Simulation summary

intermetallic MnPd6Pb (R-3m) / r2SCAN meta-GGA / bulk modulus B0 152 GPa
Na2AcNiAl21O35 (P-1) / r2SCAN meta-GGA / shear modulus 96 GPa / Young's modulus (Y) 243 GPa
intermetallic KAg (Pm-3m) / r2SCAN+rVV10 / calculated bandgap energy 0.00 eV
LiCa6Co(SeO3)8 (I-4) / r2SCAN+U / heat of formation -1.89 eV per atom
BaAg2Al3 (P6/mmm) / r2SCAN meta-GGA / cell volume per atom 21.5 A^3/atom
CsNiO2F (Cmcm) / r2SCAN+U / shear modulus 14 GPa / Young's modulus (Y) 38 GPa
intermetallic ZrRu3Al2 (P-3m1) / SCAN / calculated bandgap energy 0.00 eV
ZnSi2N2 (P-3m1) / r2SCAN meta-GGA / heat of formation -0.47 eV per atom
tin fluoride (SnF3) (R-3) / r2SCAN meta-GGA / cell volume per atom 17.0 A^3/atom
nickel zinc aluminum silicide (Ni3ZnAlSi5) (P3m1) / r2SCAN meta-GGA / magnetic moment per atom 0.00 μ_B/atom
Ta2CN (P63/mmc) / r2SCAN meta-GGA / bulk modulus B0 341 GPa
Ta3NbSi2 (Fmm2), (111) surface / r2SCAN meta-GGA / specific surface energy 2.68 J m⁻²